r2SCAN+rVV10 run on pristine tantalum (110) substrate, C atom (in C3H9Si; bonded to 3 H and Si) of reacted SiMe3Cl (split into C3H9Si (on Ta) and Cl (on Ta)), at a coverage of 0.81/nm² (remark: other products may be lower) finished: shortest bond length C-H = 1.09 Å, longest bond length C-H = 1.10 Å, bond length C-Si = 1.89 Å, height above the adsorbate-free surface's top heavy atom = 3.5 Å
r2SCAN+rVV10 run on fully NH-covered TiN(111), with NH on the N sites that continue the bulk lattice, C atom (in C4H13N2Si; bonded to 3 H and N; one of 4 alike) of the adsorbed product of the step N-H* + SiH(NMe2)3 → N-SiH(NMe2)2* + HNMe2, at a coverage of 1.08/nm² (remark: an idealized termination; the product may have lower forms) finished: shortest bond length C-H = 1.09 Å, longest bond length C-H = 1.10 Å, bond length C-N = 1.45 Å, height above the adsorbate-free surface's top heavy atom = 3.2 Å
r2SCAN+rVV10 run on hydroxylated α-cristobalite SiO₂(101) (single silanols, 4.9 OH/nm²), C atom (in C2H6AlO; bonded to 3 H and Al) of the adsorbed product of the step O-AlMe2* + N2O → O-AlMe(OMe)* + N2 (earlier: AlMe3 monomer binds at O-H and loses Me as CH4), at a coverage of 0.61/nm² (remark: the product may have lower forms) finished: shortest bond length C-H = 1.09 Å, longest bond length C-H = 1.10 Å, bond length C-Al = 1.94 Å, height above the adsorbate-free surface's top heavy atom = 2.3 Å
r2SCAN+rVV10 run on pristine cobalt (0001) substrate, C atom (bonded to 2 H, N and C; one of 3 alike) of intact adsorbed NEt3, at a coverage of 1.19/nm² finished: shortest bond length C-H = 1.09 Å, longest bond length C-H = 1.10 Å, bond length C-N = 1.49 Å, bond length C-C = 1.51 Å, height above the adsorbate-free surface's top heavy atom = 3.3 Å
r2SCAN+rVV10 run on hydroxylated anatase TiO₂(001) slab with 4.7 terminally bound OH per nm² of surface, C atom (bonded to 3 H and Al; one of 3 alike) of intact adsorbed AlMe3, at a coverage of 0.78/nm² (remark: the real surface's full reconstruction is left out; at best metastable, as a reacted form is lower) finished: shortest bond length C-H = 1.09 Å, longest bond length C-H = 1.10 Å, bond length C-Al = 1.99 Å, height above the adsorbate-free surface's top heavy atom = 1.9 Å